- SmAuAl intermetallic (#62): r2SCAN bulk resistivity at room temperature 58.0 μΩ·cm
- NdNi2In intermetallic (#51): r2SCAN bulk resistivity at room temperature 24.0 μΩ·cm
- ScAu4 (I4/m): PBEsol+SOC bulk resistivity at room temperature 11.0 μΩ·cm
- HfTiN2 (hafnium titanium nitride) (#141): r2SCAN bulk resistivity at room temperature 26.0 μΩ·cm
- NiPd intermetallic (#12): PBEsol bulk resistivity at room temperature 2.9 μΩ·cm
- Ba3Ga4Si2 (barium gallium silicide) (#12): r2SCAN bulk resistivity at room temperature 130.0 μΩ·cm
- Sc3Mg4Al intermetallic (#71): r2SCAN bulk resistivity at room temperature 28.0 μΩ·cm
- ZrCuGe (Pnma): r2SCAN bulk resistivity at room temperature 34.0 μΩ·cm
- LaRh2Ga2 (P4/nmm): r2SCAN bulk resistivity at room temperature 70.0 μΩ·cm
- GdRhSi3 (gadolinium rhodium silicide) (#107): PBEsol bulk resistivity at room temperature 34.0 μΩ·cm
- CdI2-type rhodium ditelluride: PBEsol+SOC bulk resistivity at room temperature 27.0 μΩ·cm
- Sc3MgO (scandium magnesium oxide) (#221): r2SCAN bulk resistivity at room temperature 28.0 μΩ·cm
- Y3Rh2PdSn3 (P-62m): PBEsol+SOC bulk resistivity at room temperature 31.0 μΩ·cm
- ZrTaN (zirconium tantalum nitride) (#129): PBEsol+SOC bulk resistivity at room temperature 21.0 μΩ·cm
- Zr6RuTe2 (zirconium ruthenium telluride) (#189): PBEsol+SOC bulk resistivity at room temperature 56.0 μΩ·cm
- alpha-cerium (#225): PBEsol+SOC bulk resistivity at room temperature 16.0 μΩ·cm [lab value: Ce (γ (fcc), Fm-3m): resistivity = 73 μΩ cm (293 K)]
- YAgSn intermetallic (#186): r2SCAN bulk resistivity at room temperature 32.0 μΩ·cm
- NiPdP (nickel palladium phosphide) (#189): r2SCAN bulk resistivity at room temperature 42.0 μΩ·cm
- MnCo2Sn3 (Cmmm): PBEsol bulk resistivity at room temperature 50.0 μΩ·cm
- YRh3Si2 (yttrium rhodium silicide) (#74): r2SCAN bulk resistivity at room temperature 23.0 μΩ·cm
- ZrNbC2 (R-3m): r2SCAN bulk resistivity at room temperature 23.0 μΩ·cm [lab value: Zr0.5Nb0.5C (alloy, Fm-3m): resistivity = 68 μΩ cm (before irradiation)]
- HfZr2C3 (hafnium zirconium carbide) (#164): r2SCAN bulk resistivity at room temperature 16.0 μΩ·cm
- CaPdPb intermetallic (#189): r2SCAN bulk resistivity at room temperature 41.0 μΩ·cm
- La3Se4 (I-43d): r2SCAN bulk resistivity at room temperature 350.0 μΩ·cm [lab value: resistivity = 360 μΩ cm (cubic, 300 K)]